DFT results

Calculations on a (001) slab of Zr2Ti2N3 [No. 12] (10.2 Å film) with MACE-MPA-0 (machine-learned potential) yield a surface energy of 1.82 J/m2.
With rSCAN, we obtain for a neutral Sr-on-Pb antisite in SrPb2O2Cl2 [C2/m] (28-atom cell, from the pure elements) (remark: doubtful: it includes the strain energy of another functional's geometry) a formation energy of -3.60 eV.
With r2SCAN+D3(BJ)-ATM, we obtain for Hg2ZnSTe2 [No. 119] a formation energy of -0.31 eV/atom.
Calculations on Sc substituting for Hf (8-fold site) in Hf5Sn3 [P63/mcm] (1 in 20) with HSE06 yield a substitution energy of -0.32 eV.
Calculations on hafnium on the zirconium site (Hf_Zr) in Zr2V3Ir [No. 194] (25% Hf) with HSE06 yield a density of states within about 0.4 eV of the Fermi level of 0.593 states/eV per atom.
With PBEsol, we obtain for ordered Ba0.5Sr0.5Ta0.5Nb0.5O3 [No. 216] a refractive index at 193 nm of 1.813.
Calculations on manganese on the vanadium site (Mn_V) (next to 1 Al, 7 Cr and 6 V) in V6Cr5Al [No. 12] (1 in 12) with MACE-MPA-0 (machine-learned potential) yield a substitution energy of 0.04 eV.
With LDA, we obtain for a (010) slab of NiBi3 [No. 62] (10.2 Å film) (remark: doubtful: it includes the strain energy of another functional's geometry) a surface energy of 0.67 J/m2.
With r2SCAN, we obtain for hafnium on the calcium site (Hf_Ca) in Ca2YPt9 [No. 12] (1 in 6) a lattice constant a of 9.249 Å, a lattice constant b of 5.338 Å, a lattice constant c of 9.361 Å, a mean distance from the doped site to its 16 nearest neighbours of 3.178 Å and a change in volume per atom of -0.584 %.
Calculations on phosphorus on the sulfur site (P_S) (site 1 of 3) in HfSnS3Se [No. 44] (1 in 12) with HSE06 yield a calculated widest gap near the Fermi level of 0.254 eV and a calculated gap between filled and empty levels of 0.000 eV.
With r2SCAN, we obtain for As substituting for N (6-fold site) in LaTaN2O [Fmm2] (1 in 16) a substitution energy of 3.81 eV.
Calculations on molybdenum on the titanium site (Mo_Ti) (site 2 of 4) in Ti4Cu3Al [No. 99] (1 in 16) with r2SCAN+SOC (remark: doubtful: it includes the strain energy of another functional's geometry) yield a substitution energy of 0.96 eV.